Computed values

| Formula | Symmetry | Method | Result |
|---|---|---|---|
| CuNiCo4Se8 | F-43m | r2SCAN meta-GGA | real part of the dielectric constant at a wavelength of 633 nm 4.3; Im(ε) at 633 nm 18 |
| Sr3NbV2O9 | P2 | r²SCAN+U | pressure derivative of the band gap -10.5 meV/GPa; calculated band-gap deformation potential dE_g/d ln V 1.82 eV; calculated logarithmic volume derivative of the minimum direct bandgap 1.82 eV; relative change in magnetic moment per unit volumetric strain, (dM/M)/(dV/V) 0.52; bulk modulus of elasticity 174 GPa |
| LiFe2Br8 | P-1 | r²SCAN+U+rVV10 | nearest-neighbour Fe–Br distance 2.33 Å; nearest-neighbour Li–Br distance 2.69 Å |
| Pd5AlP | P4/mmm | r2SCAN meta-GGA | mean net atomic charge of Pd from Bader analysis -0.35 e; mean net atomic charge of Al from Bader analysis 1.72 e; mean net atomic charge of P from Bader analysis 0.03 e |
| BaSc2Ni9 | R-3m | r2SCAN meta-GGA | magnitude of C_Q(Sc) 6.27 MHz; frequency of the uppermost Sc NQR line 1.34 MHz |
| CuHgPdO4 | Imma | r²SCAN+U | paramagnetic Curie temperature θ_p -6.9 K |
| Ra2CuCl6 | P21/c | r²SCAN+rVV10 | average volume per atom 28.9 Å3/atom |
| PtCu2Au6 | C2/m | r2SCAN meta-GGA | Drude plasma energy ħΩ_p 6.93 eV; Fermi velocity v_F (rms) 9.75 ×10⁵ m/s; ρλ 10.3 ×10⁻¹⁶ Ω m²; ω_p,min 6.57 eV; largest principal plasma frequency 7.26 eV; resistivity–mean free path product along the best axis 9.56 ×10⁻¹⁶ Ω m² |
| Ca4AlSn3 | Pmm2 | r2SCAN meta-GGA | average volume per atom 29.9 Å3/atom |
| Ta4Ni5Sn5 | I-4 | r2SCAN meta-GGA | electric field gradient V_zz at Ta 4.48 ×10²¹ V/m²; EFG asymmetry (Ta) 0.69; magnitude of C_Q(Ta) 344 MHz; frequency of the uppermost Ta NQR line 69.9 MHz |
| NaAcI4 | C2/m | r²SCAN+rVV10 | energy above the ground-state hull 89 meV/atom; atomization energy per atom 3.43 eV per atom; mass per unit volume 4.75 g cm⁻³; ΔH_f (incl. SOC) -1.615 eV per atom |
| Ti5Mo4Pd | P4/mmm | r2SCAN meta-GGA | Drude plasma energy ħΩ_p 5.07 eV; Fermi velocity v_F (rms) 3.41 ×10⁵ m/s; ρλ 7.21 ×10⁻¹⁶ Ω m²; ω_p,min 3.33 eV; largest principal plasma frequency 5.74 eV; resistivity–mean free path product along the best axis 5.71 ×10⁻¹⁶ Ω m² |
| RbFeNpN3 | P-1 | r2SCAN meta-GGA | number of electrons in occupied 4p states per Rb atom 6.0; occupied Rb 4p band center relative to the valence band maximum -12.13 eV; number of electrons in occupied 3d states per Fe atom 6.2; occupied Fe 3d band center relative to the valence band maximum -3.66 eV; number of electrons in occupied 6d states per Np atom 1.8; occupied Np 6d band center relative to the valence band maximum -3.75 eV |
| CsLaSnI6 | P312 | r²SCAN+rVV10 shifted to the HSE06 gap | lowest photon energy with direct absorption coefficient α_dir ≥ 1 μm⁻¹ 3.44 eV; calculated excess of the optical onset over the energy gap 0.01 eV; lowest photon energy with direct absorption coefficient α_dir ≥ 10 μm⁻¹ 3.58 eV; direct-transition absorption coefficient α(589 nm) 0.00 per μm; photovoltaic efficiency limit of a 0.5 μm film from direct optical transitions 1.5 % |
| SrAu4Si | Cmcm | r2SCAN meta-GGA | calculated E_g 0.00 eV |
| YCoGa4 | Cmcm | r2SCAN meta-GGA | worst-axis ρ_0λ 34.2 ×10⁻¹⁶ Ω m² |